r2SCAN meta-GGA gives a Ga atom (bonded to 4 O; 3.76 Å from the defect) at interstitial H (charge +1; as a hydroxyl; nearest metals Zn at 2.3 Å, Zn at 2.4 Å, In at 2.5 Å, Ga at 2.7 Å and Ga at 3.4 Å) in InGaZnO₄ (amorphous, low density, 5.53 g/cm³) (remark: such values missed their lab check; a learned potential made the glass) a quadrupole coupling C_Q of ⁷¹Ga of 15.8 MHz and a field-gradient asymmetry η of 0.31.